Computed values

| formula | symmetry | system | theory | result |
|---|---|---|---|---|
| Cd3MnTe4 | Pmm2, No. 25 | (100) slab | r2SCAN+rVV10 | surface formation energy 0.41 J m⁻² |
| Pd3Ge | I4/mcm | (100) surface | DFT (r2SCAN) | vacuum work function 4.37 eV |
| YTaN2 | Pnma | - | DFT (r2SCAN) | bulk modulus 231 GPa |
| GeSSc2 | R-3m, No. 166 | - | DFT (r2SCAN) | shear modulus 52 GPa; Young's modulus E 129 GPa |
| S4SbSc | P-1, No. 2 | - | r2SCAN+rVV10 | shear modulus 15 GPa; Young's modulus E 37 GPa |
| antiperovskite NPSr3 | Pm-3m, No. 221 | - | r2SCAN+rVV10 | formation energy per atom -1.02 eV per atom |
| Hf3V2Ge3 | P63/mcm | - | DFT (r2SCAN) | theoretical band gap 0.00 eV |
| Nb3NiS6 | P6_322, No. 182 | - | DFT (r2SCAN) | formation energy per atom -1.19 eV per atom |
| Rb6AlSb3 | P21/m | - | hybrid DFT (HSE06) | theoretical band gap 0.86 eV |
| BiLi2Na | Fm-3m, No. 225 | - | DFT (r2SCAN) | ρ 4.86 g/cm³; energy above the convex hull of competing phases -10 meV per atom; cohesive energy (E_coh) 2.24 eV per atom |
| Mn3TeO6 | R-3 | - | r2SCAN+U | magnetic moment per atom 0.00 Bohr magnetons per atom |
| C2InTi3 MAX phase | - | (0001) slab | DFT (r2SCAN) | surface formation energy 1.82 J m⁻² |
| MgS2Zn | P-4m2, No. 115 | - | r2SCAN+rVV10 | shear modulus 26 GPa; Young's modulus E 69 GPa |
| MgO3V | Cmcm, No. 63 | double counting: following, bands: r2scan, kelvin: 600 | r2SCAN+DMFT at 600 K with no U on the anions, paramagnetic | energy gap from paramagnetic DMFT 1.6 eV; DMFT long-time local moment along one axis in the paramagnetic state, maximum over sites 1.00 Bohr magnetons; largest DMFT instantaneous local moment m_inst along the spin quantisation axis 1.64 Bohr magnetons |
| Ba2Ag2VF12 | P-1 | - | r2SCAN+U | bulk modulus 42 GPa |
| SnSr2 | Pnma, No. 62 | - | HSEsol | magnetic moment per atom 0.00 Bohr magnetons per atom |
| chalcopyrite As2MgSi | - | ISPIN = 1 | r2SCAN+rVV10 | ρ 3.63 g/cm³; cohesive energy (E_coh) 3.60 eV per atom |
| As7Ga8N | F-43m, No. 216 | (331) slab | DFT (r2SCAN) | surface formation energy 0.78 J m⁻² |
| Al2CoMn | P4/mmm, No. 123 | - | DFT (r2SCAN) | shear modulus 101 GPa; Young's modulus E 235 GPa |
| Li2O3Ru | C2/m, No. 12 | - | r2SCAN+DMFT at 600 K | relative DMFT spectral weight of the magnetic ions at the poorer gap edge (taken as 0 for no gap or a gap set by a wide band) 0.00 % |
| Gd3O7Re | Cmcm, No. 63 | - | DFT (r2SCAN) | ρ 8.79 g/cm³; energy above the convex hull of competing phases 30 meV per atom; cohesive energy (E_coh) 6.71 eV per atom |
| BaSrO2 | Fd-3m | - | DFT (r2SCAN) | magnetic moment per atom 0.00 Bohr magnetons per atom |
| CrN3Sr3 | P6_3/m, No. 176 | (0001) slab, ISPIN = 1 | DFT (r2SCAN) | ionization potential 2.48 eV |
| As4Ga2GeZn | I-42m, No. 121 | - | hybrid DFT (HSE06) | theoretical band gap 1.18 eV |